platinum disulphide (PtS₂), 2D sheet / GFN1-xTB (tight binding) / mean in-plane Young's modulus of the sheet: 50.73 N/m
tetragonal Ca₂MnZnO₆ [No. 123] / GGA-PBEsol / energy of formation: -1.94 eV per atom
triclinic FeC₂N₂S₂ [No. 2], +1.6% equibiaxial strain in (001) / rVV10 / longest distance from C to its first shell of neighbours: 1.177 Å / strain normal to the (001) plane: -0.920 %
orthorhombic Nd₁₁Mn₄In₉ [No. 65] / GGA-PBE / energy of formation: -0.28 eV per atom
Gd2Pd7Si3 [P6/mmm] / PBE+U / largest spin moment on one atom: 6.940 μB
B1 aluminium nitride / GW (G0W0 from PBE) / computed band gap: 6.24 eV [lab value: AlN (phase not stated): band gap 6.2 eV (extrapolated to 0 K, Varshni fit)]
2H-AuAlO2 [P63/mmc] / MACE-MPA-0 (machine-learned potential) / volume: 11.5 Å³ per atom
rhodium(IV) oxide (RhO₂), 2D sheet, biaxially strained in plane by +1% / GGA-PBE / work function: 6.95 eV